Calculated properties

Formula & Space group & System & Theory & Remark & γ_surf [J/m²] \\
\hline
AuSrAs & P-6m2 & (11-20) surface plane, 11.0 Å film & MS-B86bl & doubtful: it includes the strain energy of another functional's geometry & 0.7 \\
mercuric selenide & Pmmn & (001) surface plane, 6.4 Å film & PBEsol+D3 & doubtful: it includes the strain energy of another functional's geometry & 0.5 \\